Computed values

[r2SCAN+rVV10] ordered Ba₀.₅Ca₀.₅LaTe₂ (No. 10): states at the Fermi level per eV per atom of its element (Ba 5d) = 0.50, states at the Fermi level per eV per atom of its element (Ca 3d) = 0.28, states at the Fermi level per eV per atom of its element (La 5d) = 1.19, states at the Fermi level per eV per atom of its element (La 4f) = 0.18, states at the Fermi level per eV per atom of its element (Te 5s) = 0.003, states at the Fermi level per eV per atom of its element (Te 5p) = 0.068
[DFT (r2SCAN)] Ba₂Ga₃Sn (No. 25): states at the Fermi level per eV per atom of its element (Ba 5d) = 0.62, states at the Fermi level per eV per atom of its element (Ga 4s) = 0.007, states at the Fermi level per eV per atom of its element (Ga 4p) = 0.32, states at the Fermi level per eV per atom of its element (Sn 5s) = 0.009, states at the Fermi level per eV per atom of its element (Sn 5p) = 0.16
[DFT (r2SCAN)] Rh₅Pt₃ (No. 123): states at the Fermi level per eV per atom of its element (Rh 4d) = 1.61, states at the Fermi level per eV per atom of its element (Pt 5d) = 1.00
[r2SCAN+rVV10] AgPd₂Te₆ (No. 12): states at the Fermi level per eV per atom of its element (Ag 4d) = 0.18, states at the Fermi level per eV per atom of its element (Pd 4d) = 0.24, states at the Fermi level per eV per atom of its element (Te 5s) = 0.025, states at the Fermi level per eV per atom of its element (Te 5p) = 0.51
[DFT (r2SCAN)] Ca₄PdZn (No. 123): states at the Fermi level per eV per atom of its element (Ca 3d) = 0.55, states at the Fermi level per eV per atom of its element (Pd 4d) = 0.050, states at the Fermi level per eV per atom of its element (Zn 3d) = 0.006
[DFT (r2SCAN)] Ta₄Ru₅Sn (No. 123): states at the Fermi level per eV per atom of its element (Ta 5d) = 0.99, states at the Fermi level per eV per atom of its element (Ru 4d) = 0.65, states at the Fermi level per eV per atom of its element (Sn 5s) = 0.086, states at the Fermi level per eV per atom of its element (Sn 5p) = 0.16
[r2SCAN+rVV10] InSnTe3 (C2/m): states at the Fermi level per eV per atom of its element (In 5s) = 0.041, states at the Fermi level per eV per atom of its element (In 5p) = 0.069, states at the Fermi level per eV per atom of its element (Sn 5s) = 0.23, states at the Fermi level per eV per atom of its element (Sn 5p) = 0.071, states at the Fermi level per eV per atom of its element (Te 5s) = 0.007, states at the Fermi level per eV per atom of its element (Te 5p) = 0.30
[DFT (r2SCAN)] Ca₄Au₅Si₃ (No. 8): states at the Fermi level per eV per atom of its element (Ca 3d) = 0.36, states at the Fermi level per eV per atom of its element (Au 5d) = 0.069, states at the Fermi level per eV per atom of its element (Si 3p) = 0.39
[DFT (r2SCAN)] MnRhCu₂ (No. 123): states at the Fermi level per eV per atom of its element (Mn 3d) = 0.24, states at the Fermi level per eV per atom of its element (Rh 4d) = 0.61, states at the Fermi level per eV per atom of its element (Cu 3d) = 0.13
[DFT (r2SCAN)] Sr5Zn2Sn (I4/mcm): states at the Fermi level per eV per atom of its element (Sr 4d) = 0.76, states at the Fermi level per eV per atom of its element (Zn 3d) = 0.007, states at the Fermi level per eV per atom of its element (Sn 5s) = 0.014, states at the Fermi level per eV per atom of its element (Sn 5p) = 0.39
[DFT (r2SCAN)] NbCoAl₅ (No. 123): states at the Fermi level per eV per atom of its element (Nb 4d) = 1.13, states at the Fermi level per eV per atom of its element (Co 3d) = 0.46, states at the Fermi level per eV per atom of its element (Al 3p) = 0.21
[DFT (r2SCAN)] Sr₂Y₂Sn₂S (No. 139): states at the Fermi level per eV per atom of its element (Sr 4d) = 0.059, states at the Fermi level per eV per atom of its element (Y 4d) = 0.17, states at the Fermi level per eV per atom of its element (Sn 5s) = 0.012, states at the Fermi level per eV per atom of its element (Sn 5p) = 0.32, states at the Fermi level per eV per atom of its element (S 3p) = 0.042
[DFT (r2SCAN)] Hf₂NiPd₃ (No. 99): states at the Fermi level per eV per atom of its element (Hf 5d) = 0.90, states at the Fermi level per eV per atom of its element (Ni 3d) = 0.49, states at the Fermi level per eV per atom of its element (Pd 4d) = 0.17
[DFT (r2SCAN)] Ta4Nb7 (P-1): states at the Fermi level per eV per atom of its element (Ta 5d) = 1.16, states at the Fermi level per eV per atom of its element (Nb 4d) = 1.12
[DFT (r2SCAN)] NiGaSi (F-43m): states at the Fermi level per eV per atom of its element (Ni 3d) = 0.23, states at the Fermi level per eV per atom of its element (Ga 4s) = 0.029, states at the Fermi level per eV per atom of its element (Ga 4p) = 0.22, states at the Fermi level per eV per atom of its element (Si 3p) = 0.32
[r2SCAN+rVV10] GaGeSb (R-3m): states at the Fermi level per eV per atom of its element (Ga 4s) = 0.002, states at the Fermi level per eV per atom of its element (Ga 4p) = 0.025, states at the Fermi level per eV per atom of its element (Ge 4s) = 0.024, states at the Fermi level per eV per atom of its element (Ge 4p) = 0.055, states at the Fermi level per eV per atom of its element (Sb 5s) = 0.004, states at the Fermi level per eV per atom of its element (Sb 5p) = 0.068
[DFT (r2SCAN)] LaAuGa₃ (No. 119): states at the Fermi level per eV per atom of its element (La 5d) = 0.45, states at the Fermi level per eV per atom of its element (La 4f) = 0.084, states at the Fermi level per eV per atom of its element (Au 5d) = 0.070, states at the Fermi level per eV per atom of its element (Ga 4s) = 0.026, states at the Fermi level per eV per atom of its element (Ga 4p) = 0.19
[DFT (r2SCAN)] LiPd₂Sn₂ (No. 164): states at the Fermi level per eV per atom of its element (Pd 4d) = 0.17, states at the Fermi level per eV per atom of its element (Sn 5s) = 0.050, states at the Fermi level per eV per atom of its element (Sn 5p) = 0.35
[DFT (r2SCAN)] Cr₃Rh₄Ga (No. 139): states at the Fermi level per eV per atom of its element (Cr 3d) = 1.16, states at the Fermi level per eV per atom of its element (Rh 4d) = 0.77, states at the Fermi level per eV per atom of its element (Ga 4s) = 0.17, states at the Fermi level per eV per atom of its element (Ga 4p) = 0.28
[DFT (r2SCAN)] La₃Zn₂Ga (No. 123): states at the Fermi level per eV per atom of its element (La 5d) = 1.22, states at the Fermi level per eV per atom of its element (La 4f) = 0.15, states at the Fermi level per eV per atom of its element (Zn 3d) = 0.017, states at the Fermi level per eV per atom of its element (Ga 4s) = 0.044, states at the Fermi level per eV per atom of its element (Ga 4p) = 0.66
[DFT (r2SCAN)] Ca₂Ir₂Sn₃ (No. 12): states at the Fermi level per eV per atom of its element (Ca 3d) = 0.25, states at the Fermi level per eV per atom of its element (Ir 5d) = 0.35, states at the Fermi level per eV per atom of its element (Sn 5s) = 0.047, states at the Fermi level per eV per atom of its element (Sn 5p) = 0.27
[DFT (r2SCAN)] CrIr8 (I4/mmm): states at the Fermi level per eV per atom of its element (Cr 3d) = 0.75, states at the Fermi level per eV per atom of its element (Ir 5d) = 0.72
[DFT (r2SCAN)] La₂Pt₄Zn₃In (No. 115): states at the Fermi level per eV per atom of its element (La 5d) = 0.74, states at the Fermi level per eV per atom of its element (La 4f) = 0.11, states at the Fermi level per eV per atom of its element (Pt 5d) = 0.19, states at the Fermi level per eV per atom of its element (Zn 3d) = 0.011, states at the Fermi level per eV per atom of its element (In 5s) = 0.099, states at the Fermi level per eV per atom of its element (In 5p) = 0.64
[DFT (r2SCAN)] V₁₂RuGe₃ (No. 47): states at the Fermi level per eV per atom of its element (V 3d) = 1.05, states at the Fermi level per eV per atom of its element (Ru 4d) = 0.33, states at the Fermi level per eV per atom of its element (Ge 4s) = 0.013, states at the Fermi level per eV per atom of its element (Ge 4p) = 0.12